DFT results

[LDA on r2SCAN+rVV10 geometries] a free-standing (011) film of 8 cation layers cut from polar orthorhombic (Pca21) ZrO2, polar axis c, with 2 × (O replaced by 2 F) on each face per 38 Å² cell (remark: not checked against measurements; includes the effect of the field from its faces' net charge; it may have no barrier to the lower form; rough, as the bare film leaves this phase; only metastable): energy change from the bare film (per O replaced by 2 F, taking up HF and giving off H2O, negative if favorable) = -2.005 eV
[HSE06 on r2SCAN+rVV10 geometries] slab model of the orthorhombic Pca21 HfO₂ (001) surface (free-standing, 6 cation layers), polar axis c, with 4 H2O taken up on each face per 26 Å² cell, faces named by its polarization as cut (remark: the same calculation in r2SCAN+rVV10 missed its lab check; the film left that phase as it relaxed, and what it became depends on the search; rough, as the bare film leaves this phase): energy change from the bare film (per H2O taken up, negative if favorable) = -0.893 eV